Simulation summary

According to DD-PBE0 on HSE06 geometries, Re_Al in sapphire (Al2O3) (charge -1, spin 1/2, about C1 symmetry, nucleus: O with 3 Al at 1.81 to 1.93 Å and 1 Re at 2.09 Å, 2.09 Å from the atom with the most spin) has a ¹⁷O isotropic hyperfine coupling constant of -2.14 MHz, an anisotropic part b of the ¹⁷O hyperfine interaction (A∥ = a_iso + 2b) of -5.65 MHz, an e²qQ/h for ¹⁷O of 2.86 MHz and a N↑ − N↓ in the atom's Voronoi cell of 0.049 electrons.

According to PBEsol on HSE06 geometries, a Ti_Hf-Al_Hf pair in monoclinic HfO2 in P2_1/c, #14 (charge 0, spin 1/2, about C1 symmetry, nucleus: O with 1 Ti at 1.89 Å and 2 Hf at 2.12 to 2.21 Å, 2.65 Å from the atom with the most spin) (remark: a lower, rearranged state exists) has a ¹⁷O isotropic hyperfine coupling constant of -6.65 MHz, an anisotropic part b of the ¹⁷O hyperfine interaction (A∥ = a_iso + 2b) of -10.8 MHz and a N↑ − N↓ in the atom's Voronoi cell of 0.069 electrons.